First-principles data

GaZnAgS₃ (Cm), p-type conduction by r2SCAN+SOC => Seebeck coefficient at 900 K (doping 1e+18 per cm³) 705 μV/K, Seebeck coefficient at 900 K (doping 1e+19 per cm³) 511 μV/K, Seebeck coefficient at 900 K (doping 1e+20 per cm³) 313 μV/K, Seebeck coefficient at 900 K (doping 1e+21 per cm³) 121 μV/K
Zr₆Li₆HCl₁₈ (P1) by r2SCAN and HSE06 (remark: signs depend on the cell's orientation) => piezoelectric stress coefficient (e21) -0.04 C/m², piezoelectric stress coefficient (e22) 0.07 C/m², piezoelectric stress coefficient (e23) -0.04 C/m², piezoelectric stress coefficient (e24) 0.03 C/m², piezoelectric stress coefficient (e25) -0.05 C/m², piezoelectric stress coefficient (e26) 0.13 C/m²
Bi3GaO6 (Cmc21), holes by HSE06+SOC => Seebeck coefficient at 300 K (doping 1e+18 per cm³) 675 μV/K, Seebeck coefficient at 300 K (doping 1e+19 per cm³) 477 μV/K, Seebeck coefficient at 300 K (doping 1e+20 per cm³) 288 μV/K, Seebeck coefficient at 300 K (doping 1e+21 per cm³) 134 μV/K
Sn₃O₄ (Pbam), temperature: 300 K by r2SCAN => lattice thermal conductivity within one 100 nm grain (a) 1.6 W/(m K), lattice thermal conductivity within one 100 nm grain (b) 2.9 W/(m K), lattice thermal conductivity within one 100 nm grain (c) 8.7 W/(m K)
BaCO3 (Pmmn), holes by HSE06+SOC => Seebeck coefficient at 300 K (doping 1e+18 per cm³) 653 μV/K, Seebeck coefficient at 300 K (doping 1e+19 per cm³) 456 μV/K, Seebeck coefficient at 300 K (doping 1e+20 per cm³) 264 μV/K, Seebeck coefficient at 300 K (doping 1e+21 per cm³) 108 μV/K
Li₄NH (I4₁/a), electrons in the conduction band by HSE06+SOC => highest power factor over relaxation time (with a coefficient of at least 100 microvolt per K, 300 K) 2.9 ×10¹⁰ W/(m K² s)
Fe₄YGe₂ (P4₂/mnm) by r2SCAN => mean on site force constant (Y) 119 N/m, mean on site force constant (Fe) 126 N/m, mean on site force constant (Ge) 171 N/m
TaSbO₅ (C2/c) by r2SCAN => vibrational free energy (50 K) 74 meV/atom, vibrational free energy (100 K) 73 meV/atom, vibrational free energy (200 K) 64 meV/atom, vibrational free energy (298 K) 49 meV/atom, vibrational free energy (600 K) -33 meV/atom, vibrational free energy (1000 K) -195 meV/atom
Nd₂O₂S (P3̄m1) by r2SCAN => static permittivity 13.5
LaCu7O12 (Im-3) by r2SCAN => highest phonon frequency 609 cm-1, mean phonon frequency 365 cm-1, Debye temperature of the mean phonon frequency 700 K, widest phonon gap 24 cm-1, zero point energy 67.8 meV/atom, isochoric specific heat at 298 K 0.490 J/(g K)
InSbSe (Pm) by r2SCAN+SOC (remark: The undoped crystal's own electrons and holes change the coefficient by 10 μV/K or more up to 10¹⁸ per cm³ at 900 K, and the second set's often at heavier doping and lower temperature too. Those values hang on the gap, and on giving electrons and holes the same relaxation time. r2SCAN usually makes a gap too narrow. HSE06 gives these bands a gap of 1.30 eV) => undoped Seebeck coefficient (600 K) -247 μV/K, undoped Seebeck coefficient (900 K) -181 μV/K
NbLi₇O₆ (R3), electrons in the conduction band by r2SCAN+SOC (remark: The electrons are so heavy that they may hop rather than move in bands, which the calculation assumes) => highest power factor over relaxation time (300 K) 18 ×10¹⁰ W/(m K² s), highest power factor over relaxation time (600 K) 22 ×10¹⁰ W/(m K² s), highest power factor over relaxation time (900 K) 21 ×10¹⁰ W/(m K² s)